{"formula": "trigonal Zn2SSe", "sg": "No. 156", "case": "ordered, space group P3m1, 12% unlike pairs", "xc": "LDA", "remark": "doubtful: it includes the strain energy of another functional's geometry", "E − E(P3m1 order, 38% unlike pairs) [meV/atom]": -0.380}
{"formula": "HfSSe", "sg": "P-3m1", "case": "P-3m1 order with 12% unlike pairs", "xc": "HSEsol", "remark": "doubtful: it includes the strain energy of another functional's geometry", "E − E(P3m1 order, 38% unlike pairs) [meV/atom]": 1.869}
{"formula": "trigonal MgZnO2", "sg": "No. 156", "case": "ordered, space group P3m1, 50% unlike pairs", "xc": "LDA", "E − E(P3m1 order, 38% unlike pairs) [meV/atom]": -2.845}
{"formula": "trigonal CdHgTe2", "sg": "No. 156", "case": "ordered, space group P3m1, 12% unlike pairs", "xc": "PET-MAD-S 1.6 (machine-learned potential)", "E − E(P3m1 order, 38% unlike pairs) [meV/atom]": -0.844}
{"formula": "trigonal GaAlP2", "sg": "No. 156", "case": "ordered, space group P3m1, 50% unlike pairs", "xc": "PET-OMat-S (machine-learned potential)", "E − E(P3m1 order, 38% unlike pairs) [meV/atom]": 0.408}